We ran r²SCAN+rVV10 on Mn/Ta(110) (single adatom, 1.5% biaxial tensile strain) and found that its distance to the closest Ta atom at the transition state for the easiest surface hop is 2.64 angstrom, its h_TS of the easiest hop (zero at the clean surface's outermost atom) is 2.12 angstrom, its Bader charge at the saddle point for the most favorable hop is 0.04 e and its Hirshfeld spin moment (absolute value) of the diffusing adatom at the top of the lowest hopping barrier is 4.43 Bohr magnetons.